Simulation summary

SCAN+rVV10 gives ScCo2Ga3 (Cmcm) (remark: doubtful: the cell isn't fully relaxed) a density of states within about 0.4 eV of the Fermi level of 0.503 states/eV per atom.

r2SCAN predicts that Sc_Ti (10-fold site) in intermetallic Ti3Co5 (Cmmm, #65) (site fraction 1/12) (remark: doubtful: the cell isn't fully relaxed) has a density of states within about 0.4 eV of the Fermi level of 0.624 states/eV per atom, a spin polarisation near the Fermi level of 11.35 %, a net spin moment of the cell of 19.59 μB and a largest spin moment on one atom of 1.904 μB.

HSEsol predicts that neutral O_i in YRhPtSi2 (yttrium rhodium platinum silicide) (I-4m2, #119) (25-atom supercell) has a density of states within about 0.4 eV of the Fermi level of 0.373 states/eV per atom.

r2SCAN predicts that a neutral Y vacancy in YRuGa (P-6m2) (36-atom cell) has a density of states within about 0.4 eV of the Fermi level of 0.592 states/eV per atom.

r2SCAN gives Ca2Cu3NiAs4 (calcium copper nickel arsenide) (P-4m2, #115) a density of states within about 0.4 eV of the Fermi level of 0.405 states/eV per atom.

r2SCAN predicts that neutral Sn_Ag in intermetallic Au9Ag2Sn (P4/mmm, #123) (24-atom supercell) has a density of states within about 0.4 eV of the Fermi level of 0.315 states/eV per atom.

r2SCAN predicts that Ti6NbBi (Amm2) has a density of states within about 0.4 eV of the Fermi level of 1.126 states/eV per atom.

PBEsol gives neutral Va_Fe in DyFe4Cu3O12 (dysprosium iron copper oxide) (Im-3, #204) (40-atom supercell) a density of states within about 0.4 eV of the Fermi level of 0.720 states/eV per atom, a spin polarisation near the Fermi level of -57.62 %, a net spin moment of the cell of 21.37 μB and a largest spin moment on one atom of 4.921 μB.

r²SCAN+SOC predicts that Ba2Au6Ge3 (barium gold germanide) (P-62m, #189) has a density of states within about 0.4 eV of the Fermi level of 0.386 states/eV per atom.

SG4 predicts that Mo_Nb in intermetallic Nb2WCo9 (P4/mmm, #123) (site fraction 1/8) has a density of states within about 0.4 eV of the Fermi level of 0.948 states/eV per atom.

HSE06 gives Se_S in Nb3S (niobium sulfide) (C2, #5) (site fraction 1/8) a density of states within about 0.4 eV of the Fermi level of 0.431 states/eV per atom.

BEEF-vdW predicts that Zn substituting for Mg in BaCaMg (I4mm) (1 in 9) has a density of states within about 0.4 eV of the Fermi level of 1.102 states/eV per atom.